{"formula": "Pt₄Zn₃Au", "sg": "#42", "xc": "PBEsol", "near-Fermi-level density of states (DOS, window half-width ≈ 0.4 eV) [states/eV per atom]": 0.402, "G_H [GPa]": 43.34, "Young's modulus (Voigt–Reuss–Hill average) [GPa]": 121.2, "ω_max(Γ) of the simulation cell [cm^-1]": 197.6, "alloy formation enthalpy from the Pmmn parent compounds PtZn and PtAu [meV/atom]": -0.523, "polycrystalline Poisson's ratio ν (Hill average)": 0.398}
{"formula": "Hf₆InN", "sg": "#148", "case": "substitutional As on the N site, 1 in every 4 substituted", "xc": "PBEsol", "near-Fermi-level density of states (DOS, window half-width ≈ 0.4 eV) [states/eV per atom]": 0.868}